| crystal | case | functional | remark | result |
|---|---|---|---|---|
| Bi adatom defect on a suspended 1T-ZrS2 monolayer | - | HSE | the spin is unsure; such sites, shapes and spins missed their lab check | spin magnetic moment per supercell, charge state +1 0.0 μB |
| one O2 molecule on free-standing pristine hexagonal bilayer SiO2 | in its physisorption well | r²SCAN+rVV10 | - | total magnetic moment μ_tot (spin contribution) 2 μB |
| Al2O3/Ge(001) interface with a nearby oxygen vacancy | amorphous Al2O3 side, 1.4 Å from Ge/Al2O3 interface 1 at the upper Ge(001) face, site with 1 Al and 1 Ge as bonded neighbors | HSE | one site in one model | net spin magnetic moment in charge state +2 0.00 μB; shortest interatomic distance across the vacant site, Ge-Al, for charge state q = +2 3.06 angstrom |
| a Ga vacancy with added 3 H near the interface of amorphous SiO2 on amorphous InGaZnO4 (model 2) | 2.4 Å into the amorphous InGaZnO4 from interface 1 | HSE | one site in one model | net spin magnetic moment in charge state +1 1 μB; Hirshfeld spin moment of the O atom carrying the most spin, charge state +1 0.65 μB |
| N on S's site beside N on S's site in the same plane in free-standing monolayer 2H-MoS2 | - | HSE | such sites, shapes and spins missed their lab check | spin magnetic moment per supercell, charge state +1 1 μB; spin magnetic moment per supercell, charge state 0 0.0 μB; spin magnetic moment per supercell, charge state -1 1 μB; spin magnetic moment per supercell, charge state -2 0.0 μB |
| near-interface V_O, monoclinic ZrO2(001) on amorphous SiO2 | depth 5.9 Å into m-ZrO2 measured from interface 1, 3 Zr neighbours | HSE | one site in one model | net spin magnetic moment in charge state -1 1 μB; d_min(Zr–Zr) across the vacancy, q = -1 3.29 angstrom; Hirshfeld spin moment of the Zr atom carrying the most spin, charge state -1 0.43 μB |
| an O vacancy with added 2 F near the interface of amorphous HfO2 on amorphous InGa3Zn2O8 | 5.8 Å into the amorphous HfO2 from interface 1 | HSE | one site in one model | net spin magnetic moment in charge state 0 0.00 μB |
| isolated aluminum adatom on an unsupported 2H-WS2 monolayer | - | HSE | such sites, shapes and spins missed their lab check | spin magnetic moment per supercell, charge state +1 0.0 μB; nearest-neighbor Al–S distance in charge state +1 2.68 angstrom; elevation of the aluminum atom above the sheet's outer plane of atoms with charge +1 1.93 angstrom; net Bader charge of Al in the +1 charge state 0.95 e |
| near-interfacial V_O in an amorphous HfO2/Al2O3 bilayer, both layers amorphous | site in the amorphous Al2O3 film, 1.0 Å off interface 2, bonds to 2 aluminum and 1 hafnium | HSE | one site in one model | net spin magnetic moment in charge state 0 0.00 μB; d_min(Al–Al) across the vacancy, q = 0 2.52 angstrom |
| near-interfacial V_O in an amorphous Al2O3/InGaZn4O7 bilayer, both layers amorphous | 5.1 Å from interface 2 in a-Al2O3, coordinated by 3 Al | HSE | one site in one model | net spin magnetic moment in charge state 0 0.00 μB; d_min(Al–Al) across the vacancy, q = 0 2.44 angstrom |
| As dangling bond (backed by one Al, one Ga and one In) near the interface of Al2O3 on As-terminated In0.5Ga0.5As(001) | 0.8 Å into the In0.5Ga0.5As from interface 2, the lower As-terminated (001) face of In0.5Ga0.5As against Al2O3 | HSE | one site in one model; the defect moves or rebonds away from this site | net spin magnetic moment in charge state +1 0.00 μB; nearest-neighbor distance of the As atom, to As, charge state +1 2.546 angstrom; q_IAO(As), charge state +1 -0.14 e |
| near-interface V_O, monoclinic HfO2(001) on amorphous SiO2 | depth 5.9 Å into m-HfO2 measured from interface 1, 3 Hf neighbours | HSE | one site in one model | net spin magnetic moment in charge state 0 0.00 μB; d_min(Hf–Hf) across the vacancy, q = 0 3.27 angstrom |